Computed values

r²SCAN+rVV10 predicts that Rb4(O2)Br3 in C2/c has a distance between nearest oxygen atoms of 1.34 angstrom, a nearest-neighbour Rb–O distance of 2.87 angstrom and a nearest-neighbour Rb–Br distance of 3.31 angstrom.